Hf₄GaGeC₂ (P6̄m2, no. 187) was studied in PET-MAD-S 1.6 (machine-learned potential), where its B0 equals 147 GPa.
Within DFT-PBEsol, Ni₃Fe (P6₃/mmc, no. 194) is found to have a B0 of 226 GPa.
Within rev-vdW-DF2, Te (P4₁, no. 76) is found to have a B0 of 18 GPa. In the lab, Te (P3121) shows a bulk modulus of 23 GPa (measurement temperature between 1 and 300 K).
TiInCl₆ (R3̄, no. 148) was studied in DFT-PBEsol, where its B0 equals 25 GPa.
Within DFT (r2SCAN), Mg₂Sc₂Cu (I4/mmm, no. 139) is found to have a B0 of 58 GPa.
Within Stillinger-Weber (force field), ordered ZnSe₀.₂Te₀.₈ (I4̄m2, no. 119) is found to have a B0 of 59 GPa.
ZrTi₂Pt (Ama2, no. 40) was studied in MACE-MPA-0 (machine-learned potential), where its B0 equals 161 GPa.
ordered ZrGa₀.₇₅Al₀.₂₅ (Pmm2, no. 25) was studied in hybrid DFT (HSE06), where its B0 equals 120 GPa.
CoPd5 (Cmmm) was studied in MEAM (force field), where its B0 equals 233 GPa.
Within DFT-PBEsol, Sc₃Ag₂In (P4/mmm, no. 123) is found to have a B0 of 86 GPa.
cubic CsPbCl3 (Pm-3m) was studied in DFT (LDA), where its B0 equals 31 GPa. In the lab, it shows a bulk modulus of 20.5 GPa (cubic perovskite, 323 K, adiabatic, from single-crystal constants, pulse ultrasonic elastic constants).
Within DFT (r2SCAN), NaCl-type HfC is found to have a B0 of 253 GPa. As measured, it has a bulk modulus of 241 GPa (298 K).
Within DFT-PBEsol, rutile HfO₂ is found to have a B0 of 229 GPa. Experimentally, HfO2 (PbCl2 type, Pnma) has a bulk modulus of 340 GPa.
Rb₂N₂F (C2/m, no. 12) was studied in PET-MAD-S 1.6 (machine-learned potential), where its B0 equals 23 GPa.
Within SevenNet-0 (machine-learned potential), Fe₂CoGe (F4̄3m, no. 216) is found to have a B0 of 189 GPa.
Sr2CaBi2 (Cmc21) was studied in DFT (r2SCAN) (remark: doubtful: it relaxed to a cell whose proportions differ from the given one's by over 8%), where its B0 equals 25 GPa.
Within PET-OMat-S (machine-learned potential), Ag₅Ni₄ (I4/mmm, no. 139) is found to have a B0 of 113 GPa.
MoReIrGe (F4̄3m, no. 216) was studied in DFT (LDA), where its B0 equals 292 GPa.
Within MACE-MPA-0 (machine-learned potential), Ti₂CrIr₂CuGa₂ (Fmm2, no. 42) is found to have a B0 of 188 GPa.
NpZn₃ (Pm3̄m, no. 221) was studied in SevenNet-l3i5 (machine-learned potential) (remark: not the ground state), where its B0 equals 43 GPa.
LiCd₂GaS₄ (I4̄, no. 82) (with the lattice vectors of LiCd₂GaSe₄) was studied in MACE-MPA-0 (machine-learned potential), where its B0 equals 22 GPa.
Sc₃Zn₄Si₂ (P6̄2m, no. 189) was studied in hybrid DFT (HSE06), where its B0 equals 98 GPa.
Within PET-MAD-S 1.6 (machine-learned potential), Au2ZnSiSeTe3 (P1) is found to have a B0 of 23 GPa.
Within EAM (force field), MoPt₃Co₂ (P6̄m2, no. 187) is found to have a B0 of 234 GPa.